Calculated properties

Q: What does r²SCAN+SOC give for the (110) surface of TiPt2Cu (space group P4/mmm) (4.6 Å film)?
A: The surface energy γ is 1.6 J/m^2.

Q: What does LDA give for CoPt2Al (space group P4/mmm)?
A: The electronic DOS in a window of about ±0.4 eV centered on the Fermi energy is 1.126 states/eV per atom, the DOS spin polarization near E_F is -49.01 % and the maximum local spin moment is 1.303 μB.

Task: estimate the HSE12 result for the (110) surface of Cd2ZnSe3 (space group Cmc21) (4.1 Å film).
Answer: ionization potential (IP) 6.7 eV

Q: What does r²SCAN+D4 give for HgZn2S2Te (space group P3m1)?
A: The calculated ε(lowest unoccupied) − ε(highest occupied) is 0.000 eV.

Q: What does AM05 give for copper substituting for zinc (Cu(Zn)) in ZnGeO3 ilmenite (1 in 8) (remark: doubtful: it includes the strain energy of another functional's geometry)?
A: The substitution energy is 2.7 eV.

Q: What does HSE06 give for tetragonal zircon BiVO4 (space group I41/amd)?
A: The calculated VBM–CBM gap is 3.7 eV.

Q: What does r²SCAN give for the (11-20) surface of Ta3WC3 (space group R3m) (6.1 Å film)?
A: The surface energy γ is 3.4 J/m^2.

Q: What does HSE06 give for SrMgPt2Si2 (space group P-3m1)?
A: The electronic DOS in a window of about ±0.2 eV centered on the Fermi energy is 0.303 states/eV per atom.

Task: estimate the HSE06 result for the (100) surface of CeRh2Ge2 (space group I4/mmm) (4.1 Å film) (remark: doubtful).
Answer: DOS spin polarization near E_F -3.09 % and maximum local spin moment 0.974 μB

Task: estimate the HSE06 result for a neutral interstitial hydrogen atom (H(i)) in Al8P6AsSb (space group Amm2) (32-atom cell, from the pure elements) (remark: doubtful: it includes the strain energy of another functional's geometry).
Answer: formation energy E_f 2.2 eV

Task: estimate the PBEsol result for the (11-20) surface of SrRh2O6 (space group P-31m) (5.2 Å film).
Answer: surface energy γ 1.0 J/m^2

Task: estimate the PET-OMAD-S (machine-learned potential) result for TaVWSi6 (space group Fmm2).
Answer: lowest optical-branch frequency at the BZ center (negative for an imaginary mode) 127.1 cm^-1

Q: What does r²SCAN give for the (110) surface of TiW3 (space group Fm-3m) (8.9 Å film)?
A: The ⟨d_NN⟩ is 2.670 Å, the geometric slab thickness excluding atomic radii is 6.789 Å and the separation of the closest pair of atoms is 2.621 Å.

Q: What does r²SCAN give for a neutral interstitial hydrogen atom (H(i)) in AuCoO2 (space group P63/mmc) (32-atom cell)?
A: The maximum change in position of a host atom is 0.085 Å.

Q: What does HSE06 give for CuAu11Si2 (space group Cm) (close pair) (remark: doubtful: it includes the strain energy of another functional's geometry)?
A: The E_int of the pair (< 0 for attraction) is 0.105 eV.

Q: What does PBEsol give for Li2CdSiTe4 (space group I-42m)?
A: The c44 is 9.50 GPa, the highest Gamma-point phonon wavenumber of the calculated cell is 376.6 cm^-1, the VRH Poisson's ratio is 0.343, the longitudinal sound speed in the polycrystalline material is 3.056 km/s, the transverse elastic wave velocity in the polycrystal is 1.494 km/s and the Debye temperature derived from elastic moduli is 161.5 K.

Q: What does SevenNet-0 (machine-learned potential) give for half-Heusler NbCoGe?
A: The Hill shear modulus is 30.61 GPa, the Young's modulus E in the Hill approximation is 86.14 GPa, the c11 is 200.7 GPa, the c12 is 131.8 GPa, the c44 is 28.29 GPa and the VRH Poisson's ratio is 0.407.

Task: estimate the r²SCAN+D3(BJ) result for a neutral S interstitial in Ta2ReS5Se (space group Cm) (36-atom cell).
Answer: electronic DOS in a window of about ±0.4 eV centered on the Fermi energy 0.272 states/eV per atom

Task: estimate the EAM (force field) result for Ta4Pd (space group Fmmm) (remark: doubtful: it relaxed to a cell whose proportions differ from the given one's by over 8%; without LO-TO splitting).
Answer: maximum zone-center phonon frequency (no LO-TO splitting) 166 cm^-1

Task: estimate the optB88-vdW+U result for CrOF3 (space group P41).
Answer: maximum local spin moment 1.213 μB

Q: What does PBEsol give for Mg substituting for Al (site 1 of 2) in D022 VAl3 (space group I4/mmm) (1 in 27)?
A: The substitution energy is 0.9 eV.

Task: estimate the r²SCAN result for a neutral He interstitial in ScNiF5 (space group C2/c) (28-atom cell) (remark: not the ground state).
Answer: maximum change in position of a host atom 0.189 Å

Task: estimate the HISS result for tantalum substituting for tungsten (Ta(W)) in hP12-WB2 (1 in 16).
Answer: electronic DOS in a window of about ±0.4 eV centered on the Fermi energy 0.206 states/eV per atom

Task: estimate the BEEF-vdW result for Ti2Nb3N5 (space group I4/mmm).
Answer: electronic DOS in a window of about ±0.2 eV centered on the Fermi energy 0.448 states/eV per atom